First-principles data

DFT-HSE06 gives tetragonal MoAs (molybdenum monoarsenide) (P4/nmm, #129) a density of states within about 0.2 eV of the Fermi energy of 0.392 states/eV per atom and a mean carrier speed at the Fermi energy of 6.640 10⁵ m/s.

mBEEF gives tetragonal V3Mn (P4/mmm, #123) a density of states within about 0.2 eV of the Fermi energy of 0.785 states/eV per atom and a mean carrier speed at the Fermi energy of 4.669 10⁵ m/s.

AM05 gives hexagonal V2Ru3Ir3 (P-6m2, #187) a density of states within about 0.2 eV of the Fermi energy of 1.183 states/eV per atom.

DFT-PBEsol predicts that cubic Ti2TaCd (Fm-3m, #225) has a density of states within about 0.2 eV of the Fermi energy of 1.148 states/eV per atom, a mean carrier speed at the Fermi energy of 2.645 10⁵ m/s, a modulus of rigidity (Hill average) of 37.15 GPa, a Young's modulus E in the Hill approximation of 102.1 GPa, a C11 of 164.7 GPa and a C12 of 121.6 GPa.